First-principles data

non-crystalline HfO₂ with 6.7 surface OH groups per square nanometer, reaction O-H* + InMe3 → O-InMe2* + CH4 (InMe3 = trimethylindium) at a full inhibitor layer of (dimethylamino)trimethylsilane (bound by SiMe3(NMe2) + H* → SiC3H9* + C2H7N; 2.5 per nm²), less one molecule per cell,, 1.19 nm² cell, gas at 10 Pa / transition-state theory on r²SCAN+rVV10 (remark: not checked against measurements; one patch of a glass that a learned potential made; with estimated vibrations) / activation energy of the reaction from the adsorbed state, from the local Arrhenius slope at 250 °C: 0.86 eV / log10 of the forward prefactor in s⁻¹ at 250 °C, with the adsorbed state as the initial state: 13.2 / log10[k(250 °C)/s⁻¹] for the adsorbed precursor state reacting: 4.9 / common logarithm of the rate coefficient for the reverse process (per second) at 250 °C: 4.2 / log10 of the reaction probability per surface collision at 250 °C: -3.2
W(110)-(2×1)-O (0.5 ML, threefold hollow sites), full inhibitor layer of aniline (bound by aniline → C6H6N* + ½ H2), 1.70 nm² cell, 3.5 molecules per nm² / r²SCAN+rVV10 / largest opening diameter after removal of the most weakly bound molecule: 4.4 Å / projected vdW area of the molecules per unit surface area, overlaps counted once: 0.97 / D_max of the openings in the layer: 0.4 Å / mean top-atom height of the adsorbed molecules above the surface: 4.8 Å
bare Cu(111) slab, reaction Ru(tmm)(CO)3 → Ru(tmm)(CO)2* + CO* (Ru(tmm)(CO)3 = tricarbonyl(trimethylenemethane)ruthenium) at a full inhibitor layer of ethanol (bound by EtOH → C2H5O* + ½ H2; 4.7 per nm²), 1.48 nm² cell, gas at 10 Pa / transition-state theory on optB88-vdW//r²SCAN+rVV10 (remark: not checked against measurements; the inhibitors move aside, over an unknown barrier; the top may be a constrained point on the way into the layer; with estimated vibrations) / activation energy of the reaction from the adsorbed state, from the local Arrhenius slope at 250 °C: 1.51 eV / log10[k(250 °C)/s⁻¹] for the adsorbed precursor state reacting: -1.9 / common logarithm of the rate coefficient for the reverse process (per second) at 250 °C: 7.0 / log10 of the site-normalised forward rate (s⁻¹) at 250 °C, reverse step neglected: -11.7
bare Ru(0001) slab, reaction Hf(NMe2)4 → C8H23HfN4* + H* (by C-H scission; Hf(NMe2)4 = tetrakis(dimethylamido)hafnium) at a full inhibitor layer of benzenethiol (bound by PhSH → C6H5S* + ½ H2; 1.9 per nm²), 1.57 nm² cell, gas at 10 Pa / transition-state theory on r²SCAN+rVV10 (remark: not checked against measurements; the inhibitors move aside, over an unknown barrier; with estimated vibrations) / activation energy of the reaction from the adsorbed state, from the local Arrhenius slope at 250 °C: 0.55 eV / log10 of the forward prefactor in s⁻¹ at 250 °C, with the adsorbed state as the initial state: 8.6 / log10[k(250 °C)/s⁻¹] for the adsorbed precursor state reacting: 3.3 / common logarithm of the rate coefficient for the reverse process (per second) at 250 °C: 10.0 / log10 of the reaction probability per surface collision at 250 °C: -8.2
clean (100) surface of TiN, Mo(CO)6 adsorbed on a full inhibitor layer of hexanethiol (bound by HexSH → C6H13S* + ½ H2; 5.6 per nm²), 1.78 nm² cell, gas at 10 Pa / transition-state theory on optB88-vdW//r²SCAN+rVV10 (remark: not checked against measurements; its electronic state is in doubt; with estimated vibrations) / log10 of the equilibrium fractional coverage by the intact molecule at 250 °C, ignoring reactions: -9.3
(101)-oriented α-cristobalite SiO₂ with single ≡Si–OH groups at a surface concentration of 4.9 nm⁻², reaction O-H* + Ru(PhEt)(Et-chd) → O-Ru(Et-chd)(PhEt·H)* (Ru(PhEt)(Et-chd) = (1-ethyl-1,4-cyclohexadiene)(ethylbenzene)ruthenium), 1.63 nm² cell, gas at 10 Pa / transition-state theory on rev-vdW-DF2//r²SCAN+rVV10 (remark: this method missed its lab check on sticking probabilities; a lower path may exist; the product can fall back, so it assumes a further step that takes 1 s; with estimated vibrations) / log10 of the site-normalised net rate (s⁻¹) at 150 °C, parallel reactions not considered: -15.4 / log10 of the site-normalised net rate (s⁻¹) at 250 °C, parallel reactions not considered: -15.4 / log10 of the site-normalised net rate (s⁻¹) at 350 °C, parallel reactions not considered: -15.5 / log10 of the site-normalised net rate (s⁻¹) at 450 °C, parallel reactions not considered: -15.5